{"formula": "Ti₂N (dititanium nitride)", "sg": "P3̄1m", "xc": "r²SCAN+D3(BJ)", "calculated energy band gap [eV]": 0.0}